Compound, Symmetry, Case, Theory, Remark, E_form [eV/atom]
Ti10Mn8FeCo, I4/mmm, -, GGA-PBEsol, -, -0.33
HgZnSSe, R3m, -, GGA-PBEsol, -, -0.41
SiCAs2, Pmn21, -, rev-vdW-DF2, -, 0.55
Pb2SSe, I41/amd, -, GGA-PBEsol, -, -0.54
ZrIr7, Fm-3m, -, r²SCAN, -, -0.39
V2AgO6, P-1, -, r²SCAN, doubtful: it includes the strain energy of another functional's geometry, -2.00
ZrNiGe2, P4/nmm, -, MS-B86bl, doubtful: it includes the strain energy of another functional's geometry, -0.65
LaLiCdAs2, P3m1, -, LDA, -, -0.92
Al3BNAs3, Cm, -, PET-MAD-S 1.6 (machine-learned potential), -, -0.33
Mg2SnBeSe4, C2/m, -, r²SCAN, -, -0.79
Sm2Au2In, Cmmm, -, SOGGA11, doubtful: it includes the strain energy of another functional's geometry, -0.65
Sr3VN3, Cmcm, -, BLYP, doubtful: it includes the strain energy of another functional's geometry, -1.29
PbZrO3, R-3c, -, r²SCAN, -, -2.75
Sn3NO4F3, R3, -, SCAN+rVV10, doubtful: it includes the strain energy of another functional's geometry, -1.39
LaInZnTe3, Cmcm, -, PET-OMat-S (machine-learned potential), -, -0.85
Nb2Pt3, Immm, -, LAK, doubtful: it includes the strain energy of another functional's geometry, -0.68
TiV2Mo, Fm-3m, -, MACE-MPA-0 (machine-learned potential), -, -0.02
Nb3V3Fe2, Fmmm, Fmmm order with 50% unlike pairs, GGA-PBEsol, -, -0.02
MgHg2Zn3Te6, Cm, -, LDA, doubtful: it includes the strain energy of another functional's geometry, -0.35
ZrPt2SSe5, P3m1, -, r²SCAN-L, doubtful: it includes the strain energy of another functional's geometry, -0.76
ZnSnBi2, P4/mmm, -, HSE, doubtful: it includes the strain energy of another functional's geometry, 0.20
Hf4Cr3C2N5, R3m, -, rMS-RPBEl, doubtful: it includes the strain energy of another functional's geometry, -0.91
AgSmS2, R-3m, -, MACE-MPA-0 (machine-learned potential), -, -1.27
Ge2W, I4/mmm, -, HSE, -, 0.05